Within AM05, the Al1 Ge2 Sn1 Y2 (100) surface (C2/m, monoclinic) (15.6 Å film) (remark: doubtful: it includes the strain energy of another functional's geometry) is found to have a surface energy σ of 1.21 J/m2.
Within PBE, a neutral Cl-on-Sn antisite in a sheet of CdSnCl6 (32-atom cell) is found to have a net spin magnetization integrated over the cell of 1 μB and a largest single-site spin moment (m_max) of 0.161 μB.
Within PBEsol, CdSiAs2 (cadmium silicon arsenide) (R3m, rhombohedral) is found to have a DOS within ~0.4 eV of EF of 0.301 states/eV per atom.
Within PBEsol, a neutral O interstitial (O_i) in C1 N3 Ti4 (Cmmm, orthorhombic) (32-atom cell, from the pure elements) is found to have a defect formation enthalpy ΔHf of 2.08 eV.
Within r2SCAN, a (0001) slab of SnO2 (tin dioxide) (P3_221, trigonal) (10.4 Å film) is found to have a VBM depth below vacuum of 7.67 eV. In the lab, SnO2 (P42/mnm) shows an ionisation energy of 8.6 eV.
the Ge1 O4 Si1 (110) surface (C222_1, orthorhombic) (15.0 Å film) was studied in r2SCAN, where its E_vac − E_CBM equals 3.58 eV.
Within PBEsol, the (001) surface of MoSi2-type AlAu2 (I4/mmm) (17.5 Å film) is found to have a calculated Eg of 0.00 eV. Experimentally, bulk AlAu2 (phase not stated) has a band gap of 0 eV (metallic, no gap).
Within PBE, the Ni1 Ru3 (110) surface (Pmmm, orthorhombic) (8.6 Å film) (remark: doubtful: it includes the strain energy of another functional's geometry) is found to have a surface energy σ of 2.20 J/m2.